Computed values

Hf0.5Zr0.5O2 (polar orthorhombic Pca2₁) doped with Gd on 12.5% of the cation sublattice and charge-balanced by vacancies on 3.12% of O sites, (001) layer strained biaxially by -2%, random alloy modelled by a single Hf14Zr14Gd4O62 SQS, no domain walls, long axis as 1 and polarization direction as 3, fluorite taken as the nonpolar reference | r2SCAN+rVV10 (remark: not checked against measurements) | elastic constant C11 390 GPa | elastic constant C22 386 GPa | elastic constant C33 412 GPa | elastic constant C23 152 GPa | elastic constant C13 141 GPa | elastic constant C12 190 GPa
an isolated pair of neutral Be and Cd atoms, lowest electronic state found, classical scattering by the repulsive part of the potential, by centre-of-mass energy | scalar-relativistic Hartree-Fock (remark: not checked against measurements) | momentum-transfer cross section (at 100 eV) 2.38 Å² | momentum-transfer cross section (at 300 eV) 1.31 Å² | momentum-transfer cross section (at 1000 eV) 0.567 Å² | momentum-transfer cross section (at 3000 eV) 0.237 Å²
Ge-doped wurtzite Al0.67Sc0.33N with Ge on 12.5% of cation sites and charge-compensating vacancies on 4.17% of cation sites, no applied stress, one SQS realization with cell contents Al24Sc16Ge6N48 | hybrid DFT (HSE06) (remark: the same calculation in r2SCAN+rVV10 missed its lab check) | electromechanical coupling kt² 17.9 %
pair of neutral S and Tl atoms in vacuum, lowest state found, impact parameter b = 0, vs. E_cm | scalar-relativistic LDA (remark: not checked against measurements) | distance of closest approach (at 300 eV) 0.845 Å | distance of closest approach (at 1000 eV) 0.608 Å | distance of closest approach (at 3000 eV) 0.4251 Å
reaction Mo(CH2CHCH2)Cp(CO)2(g) + 3 chd(g) → Mo(s) + 3 C6H6(g) + 8/3 CH3CHCH2(g) + 2 CO(g), chd: 1,3-cyclohexadiene | r2SCAN+rVV10//rev-vdW-DF2 (remark: this method missed its lab check, putting depositions too far uphill) | electronic reaction energy 0.10 eV | reaction free energy with each gas at 1 bar (200 °C) -2.89 eV | reaction free energy with each gas at 1 bar (300 °C) -3.46 eV | reaction free energy with each gas at 1 bar (400 °C) -4.03 eV
silicon (111), monolayer hydrogen-terminated (one H per top Si atom), after 5.2 H per nm² are replaced by fluorine, removal of one surface atom as SiF4(g), 1.15 nm² supercell | r2SCAN+rVV10 (remark: not checked against measurements; an upper bound) | removal energy (at the easiest site found, with any ligands taken from the surface) 4.99 eV
wurtzite GaN, gallium-site silver (Ag_Ga), ground-state structure at each charge state q | HSEsol (remark: not checked against measurements) | lowest principal value of the elastic dipole (positive if it expands the crystal) (charge 0) 7.4 eV | middle principal value of the elastic dipole (positive if it expands the crystal) (charge 0) 7.4 eV | highest principal value of the elastic dipole (positive if it expands the crystal) (charge 0) 12.0 eV
slab model of the orthorhombic Pca21 HfO2 (111) surface (free-standing, 5 cation layers), polar c axis, coverage of 2 H2O per 45 Å² on each face | r2SCAN+rVV10 (remark: not checked against measurements) | mean bond length of OH bound to 2 cations (at the polarization's positive face) 2.14 Å | mean Bader charge of OH bound to 2 cations (at the polarization's positive face) -0.67 e | mean bond length of OH bound to 3 cations (at the polarization's positive face) 2.30 Å | mean Bader charge of OH bound to 3 cations (at the polarization's positive face) -0.69 e
wurtzite AlN co-doped with Zn (8.33% of cation sites) and Ti (8.33% of cation sites), (0001) epitaxial film, -3% biaxial strain, alloy modeled by one Al40Zn4Ti4N48 SQS | DFT (PBEsol) (remark: the same calculation in r2SCAN+rVV10 missed its lab check) | electromechanical coupling kt² 3.3 %
the reaction cyclo[C(CH2CH3)(SiCl3)CHCHCHCH]* → cyclo[C(CH2CH3)(SiCl2)CHCHCHCH]* + Cl* on Ni-terminated δ-Ni2Si(100) (axes b < a < c) | RPBE//rev-vdW-DF2 (remark: not checked against measurements) | reaction energy (each species adsorbed separately) -0.88 eV
gaseous InF, name: indium monofluoride | ωB97M-V//ωB97X-D3(BJ) | change in the cation's energy on relaxing from the neutral's geometry -0.06 eV | change in the anion's energy on relaxing from the neutral's geometry -0.04 eV
ZrO2 (polar orthorhombic, No. 29) doped with Y and Ta on 3.12% and 3.12% of the cation sites respectively, zero stress, single Zr30YTaO64 SQS cell, homogeneous polarization switching with polar and spacer layers interchanged | r2SCAN+rVV10 (remark: not checked against measurements) | energy of the reversed state relative to the start, with the dopants left in place 0.0 meV per formula unit | spontaneous polarization (half the charge switched along c) 53.3 μC/cm²